Computed values

r²SCAN+rVV10 with HSE06 band edges gives the TaS2/1L MoSi2N4 junction (remark: this method failed a lab check: a barrier's change between two contacts, against spectra) an n-type barrier height of 1.97 eV and a p-type barrier height of 0.408 eV.